Compound  Space group  Method  Crystal density [g/cm^3]  Energy above the convex hull of competing phases [meV atom⁻¹]  E_coh per atom [eV atom⁻¹]  expt.
CdAl2Se4  Fd-3m  DFT (r2SCAN)  4.99  58  3.54  density = 5.13 g/cm³ (spinel, calculated from X-ray cell; phase made at 4.5 GPa and 400 C)